DFT results

Compound, Space group, System, Functional, Remark, Result
dissociation of adsorbed SiBr3CH3 into SiBr2CH3* and Br* on Si-terminated TaSi2(10-12), -, -, optB88-vdW//rev-vdW-DF2, the same calculation in rev-vdW-DF2 missed its lab check, "intrinsic activation energy of the surface step, from the adsorbed reactant 0.48 eV; TS energy vs. gas-phase reactant -0.15 eV"
water-solvated [As(H2PO4)(OH)2] complex, -, "trigonal pyramidal, singlet, ligand bound by 1 phosphoryl O, protonated at phosphoryl O ×2; ligand, in any protonation state: phosphate", B3LYP-D4/C-PCM with no outer waters, -, highest harmonic vibrational frequency 3744 1/cm
ZrN, Fm-3m, interstitial silicon diffusion, DFT (r2SCAN), not checked against measurements; a lower path may be missing, "Em (3D) 3.00 eV; dissolution energy of Si at the rate-limiting saddle point (reference: bulk silicon) 10.06 eV; activation energy for migration as a true interstitial, with no stop on a host atom's site 1.38 eV"
hydroxylated α-Al2O3(0001) termination with 15.3 μ-OH/nm², -, "surface O atom (bonded to H and 2 Al, and to Si of the adsorbate; donating 2 H bonds to O; 0.1 Å above the adsorbate-free surface's top heavy atom; one of 2 alike) beside the adsorbed product of the step O-H* + Si2Cl6 → O-Si(SiCl3)Cl2* + HCl (SiCl3 = trichlorosilyl), coverage 0.73 per nm²", r²SCAN+rVV10, the product may have lower forms, O-H bond distance 0.99 Å; shortest O–Al bond 1.90 Å; maximum O–Al bond length 2.12 Å; O–Si bond length to the adsorbate 1.93 Å; H···O length of the shortest donated hydrogen bond 2.01 Å
aqueous deprotonation with ligand loss [Y(HO2)2(H2O)5]⁺ → [Y(HO2)2(OH)(H2O)3] + H2O + H⁺, -, "ligand, in any protonation state: peroxide", ωB97M-V/SMD//B3LYP-D4 with no outer waters and a literature proton hydration energy, this method missed its lab check; the method's mean absolute error on like measurements is 4.1 log units, "pKa value at 25 °C 9.3; standard free energy of reaction (ΔG°_r, 25 °C) 52.9 kJ/mol"
amorphous InGaZnO4 (a-InGaZnO4), -, "O atom (bonded to 3 In; to 3 In and 1 Zn without the defect; 3.89 Å from the defect) at interstitial H (charge -1; as a hydroxyl; nearest metals Zn at 2.4 Å, Zn at 2.5 Å, Ga at 2.5 Å, Ga at 2.5 Å and In at 2.8 Å)", HSE06 on r²SCAN geometries, "such values missed their lab check; a learned potential made the glass; metals trap two of the electrons, and in HSE06 such forms are almost never as stable as charge +1", ¹⁷O QCC (C_Q) 4.36 MHz
lone magnesium atom on a free-standing one-layer 1H-NbS2 membrane with one vacant S column (two S atoms missing), -, -, r²SCAN+rVV10 on rev-vdW-DF2 geometries, "this method missed its lab check; noisy, as this method makes the sheet falsely magnetic", "Eb at the lowest-energy site, relative to the free atom (positive = bound) 2.92 eV; saddle-point energy for passing through, measured from the free-atom limit -0.85 eV; relative energy of the deepest site (zero: adatom on pristine sheet) 0.12 eV; energy of the penetration transition state referenced to the adatom on the pristine sheet 2.19 eV"
L12 Al3Sc, Pm-3m, aluminum-on-scandium antisite (Al_{Sc}), DFT-PBEsol, not checked against measurements, "V_rel 0.8 Å3; dE_f/dε for biaxial strain in the (001) plane, tension positive -7 meV/%; ∂E_form/∂ε for [100] uniaxial loading with free lateral relaxation, tensile strain positive -3 meV/%"
Mg on Ta's site in amorphous Ta4N5, -, mean over sites, DFT (r2SCAN), a learned potential made the glass, Bader partial charge of magnesium 1.71 e; QTAIM atomic volume of Mg 5.0 Å3; Mg magnetic moment 0.0 μB; first-neighbour distance of the Mg atom 2.06 Å
"(2×1)-reconstructed Si(100) surface with one Si–NH2 and one Si–H per dimer, all Si–NH2 on the same side of the row", -, "Al atom (bonded to 3 Cl, and to N of the surface) of intact adsorbed AlCl3, coverage 0.85 per nm²", HSE06 ΔSCF on r²SCAN+rVV10 geometries, "its lab check passed, but had no case like this; its calibration, in a metal, may not carry over", BE(Al 2p3/2) relative to E_vac of the surface prior to adsorption (single-line experimental calibration) 79.13 eV
the gas-phase ion-pair formation e⁻ + Ni(MeCp)F → Ni(MeCp)⁺ + F⁻ + e⁻, -, -, PBE0-D3(BJ)//ωB97X-D3(BJ), not checked against measurements; a ground state's spin is unsure, thermochemical reaction threshold ΔE(0 K) 8.55 eV
the reaction SiI3N(C(CH3)(NCH3))(CH3)* → Me-amd* + SiI3* on Si-terminated CoSi2(111), -, "Me-amd: N,N'-dimethylacetamidinate", optB88-vdW//rev-vdW-DF2, "the same calculation in rev-vdW-DF2 missed its lab check; a lower, chelated state may have been missed; only an estimate, as no saddle converged", "intrinsic activation energy of the surface step, from the adsorbed reactant 0.55 eV"
Rh2Si, Pnma, 0.2 at.% excess Rh, PBEsol + dilute-defect thermodynamics, the same calculation in r2SCAN missed its lab check on diffusion in compounds; a lower path may exist, "apparent a-axis diffusion activation energy at 300 °C, Rh antisite–vacancy complex mechanism, formation plus migration 3.30 eV; total effective activation energy along a for diffusion by vacancy pairs (divacancies) at 300 °C, formation plus migration 3.90 eV"
gas-phase dissociative electron attachment e⁻ + Si(iPr)F2 → SiF2 + iPr⁻, -, -, PBE0-D3(BJ)//ωB97X-D3(BJ), not checked against measurements, thermochemical reaction threshold ΔE(0 K) 1.98 eV
"interstitial Pb atom in amorphous hydrogenated silicon carbonitride, a-SiCN:H, containing 39 at.% H", -, Fermi level at mid-gap, DD-PBE0 on r²SCAN geometries, not checked against measurements; the glass is a bond-switching model; no lower charge was tried, most stable charge state 0.00 e
gaseous MoS2, -, name: molybdenum disulfide, B2GP-PLYP-D3(BJ)//ωB97X-D3(BJ), not checked against measurements; spin-contaminated, vertical ionisation energy (VIE) 8.66 eV; adiabatic ionization energy (AIE) 8.37 eV; EA_vert 2.06 eV; electron affinity E(optimized neutral) − E(optimized anion) 2.39 eV; vertical detachment energy of the anion 3.10 eV
clean InP(001) with the (2×4) mixed-dimer reconstruction, -, "reaction PH2C(CH3)3(g) → PHC(CH3)3* + H* (dissociative adsorption; PHC(CH3)3 goes to the In atom and H to the P atom) at the two atoms of one dimer (bare In and bare P), 2.77 nm² cell", r²SCAN+rVV10, -, "ZPE shift of the forward reaction barrier, from the adsorbed state -0.12 eV; zero-point correction to ETS, with the separated reactants as the zero of energy -0.10 eV; ZPE(adsorbed state before reaction) − ZPE(separated reactants) 0.02 eV; zero-point vibrational contribution to the energy of reaction, with the separated reactants as the zero of energy and the product as the final state -0.02 eV"
"V_O defect in amorphous In-Ga-Zn oxide, In/Ga/Zn = 3/1/2", -, 168-atom sample no. 7, HISS, a learned potential made the glass; not checked against measurements, "Ec − E(+2/0), lowest-energy site for each charge state -0.47 eV"
the reaction Al(CH3)2* + TiBr4* → Al(CH3)2Br* + TiBr3* on Al-terminated γ-TiAl(110), -, -, harmonic transition-state theory on rev-vdW-DF2, this method missed its lab check on barriers, "lg(k_rev/s⁻¹) at 300 °C, site-normalised, unit coverages 11.5"
gaseous Nb(O)Me, -, name: methyloxoniobium, PBE0-D3(BJ)//ωB97X-D3(BJ), not checked against measurements; a ground state's spin is unsure, electron affinity E(optimized neutral) − E(optimized anion) 0.99 eV; vertical detachment energy of the anion 1.17 eV
wurtzite AlN with Li on 4.17% of the cation sites and P on 4.17% of the cation sites, -, "stress-free, one quasi-random Al44Li2P2N48 cell", DFT-PBEsol, not checked against measurements, a 3.107 Å; c 4.975 Å
gaseous SiH2F, -, name: fluorosilyl radical, binary-encounter-Bethe (BEB) theory on Hartree-Fock orbitals with an ωB97M-V threshold, not checked against measurements, "σ_ion (total, electron impact, 70 eV) 4.64 Å²; σ_ion (total, electron impact, 100 eV) 4.55 Å²; σ_ion (total, electron impact, 200 eV) 3.68 Å²; σ_ion (total, electron impact, 500 eV) 2.21 Å²; σ_ion (total, electron impact, 1000 eV) 1.35 Å²"
MoOF adsorbed on Mo(110) precovered with 6.2 O per nm², -, 1.12 nm² cell, optB88-vdW//rev-vdW-DF2, "the same calculation in rev-vdW-DF2 missed its lab check on clean surfaces; the layer rearranges into a higher form than its reference, and a lower one may exist", "adsorption energy, with more negative values meaning stronger binding -4.67 eV; adsorption energy relative to that on the clean surface (positive = destabilized) 0.87 eV"
amorphous In-Zn oxide (In:Zn = 1:1), -, "O atom (bonded to 1 In and 2 Zn at 1.87 to 2.00 Å), defect-free, quenched sample 1", r²SCAN with semicore states, such values missed their lab check; a learned potential made the glass, ¹⁷O QCC (C_Q) 4.28 MHz
gaseous NiCl2(OMe2)⁺, -, cation of: dichloro(dimethyl ether)nickel, ωB97M-V//ωB97X-D3(BJ), a ground state's spin is unsure; spin-contaminated, spin degeneracy of the electronic ground state 2
amorphous InGaZnO_x (In/Ga/Zn molar ratio 2/1/1), -, "In atom (bonded to 6 O; 3.03 Å from the defect) at interstitial H (charge -1; as a hydroxyl; nearest metals Zn at 2.4 Å, Ga at 2.9 Å, In at 2.9 Å, In at 2.9 Å and In at 3.0 Å)", DFT (r2SCAN), "not checked against measurements; a learned potential made the glass; it may ionize in a larger cell; metals trap two of the electrons, and in HSE06 such forms are almost never as stable as charge +1; without the cell's charged background, about 0.2 eV higher per unit of positive charge; with the core hole its sign may differ", initial-state contribution to the In 1s binding energy shift from the average over In atoms in the defect-free film -0.50 eV; initial-state In 1s core-level shift (CLS) from the same atom's binding energy in the pristine structure -0.24 eV
unsupported 5-cation-layer ZrO2 (111) slab cleaved from the monoclinic P21/c phase, -, "at -3% biaxial strain, bare", one-shot HSE06 on r²SCAN+rVV10 orbitals and geometries, not checked against measurements; the k-mesh can miss a band edge, bulk-referenced electron affinity (average of the two surfaces) 2.55 eV
gas-phase dissociation MoCp(OMe) → MoCp + OCH3, -, -, B2GP-PLYP-D3(BJ)//ωB97X-D3(BJ), not checked against measurements, D_0 5.13 eV
L10 PdZn, P4/mmm, -, r²SCAN with spin–orbit coupling, not checked against measurements, "SF, summed over both spins 27.9 Å⁻²; vF (Fermi-surface average) 12.2 ×10⁵ m/s; g(EF), electronic density of states per atom at the Fermi level 0.204 states/(eV atom)"
"three-step thermal ALD of NbSi2 with NbBr5, SiHCl3 and H2 pulses, in that order, on Si-terminated NbSi2(10-12)", -, "doses: 10 Pa for 2 s then 100 Pa for 10 s then 100 Pa for 10 s, with 5 s purges", a mean-field microkinetic model on optB88-vdW//rev-vdW-DF2 (worse than guessing on published processes), "this model missed its lab check; some by-products' volatility is assumed; saturation is unsure, as dense layers rebuild the surface; etching; that may be false, as this functional puts deposition too far uphill; the amount may depend on the film's assumed reach", "net GPC (Nb, 200 °C) -2.7 atoms/nm²; net GPC (Si, 200 °C) -5.4 atoms/nm²; net GPC (Nb, 300 °C) -5.0 atoms/nm²; net GPC (Si, 300 °C) -10 atoms/nm²; net GPC (Nb, 400 °C) -5.0 atoms/nm²; net GPC (Si, 400 °C) -10 atoms/nm²"
wet-etch reaction in which aqueous F⁻ breaks the Si-Si bond of silicon modeled as a Si(SiH3)3-SiH3 cluster, -, "3 further explicit waters, etchant at 1 mol/L, direct path with no adduct", PBE0-D3(BJ)/SMD//B3LYP-D4, this method missed its lab check, "relative Gibbs energy of the pre-reactive complex (25 °C, separated reactants as zero) 41.2 kJ/mol; G(TS1) − G(separated reactants) for Si-F formation and Si-Si cleavage at 25 °C 137.7 kJ/mol; ΔG(INT) relative to isolated reactants (bond cleaved, new group on central atom, T = 25 °C) 129.8 kJ/mol; G_rel of the second TS (H transfer and Si–O bond formation, 25 °C, zero at the isolated reactants) 136.8 kJ/mol; relative free energy of the product complex (PC) at 25 °C, with the sum of the isolated reactants set to zero 37.4 kJ/mol"
amorphous InGaZnO_x (In/Ga/Zn molar ratio 5/1/6), -, "O atom (bonded to 1 Ga and 3 Zn at 1.86 to 2.27 Å), defect-free, quenched sample 1", LAK on r²SCAN geometries, such values missed their lab check; a learned potential made the glass, ¹⁷O QCC (C_Q) 2.56 MHz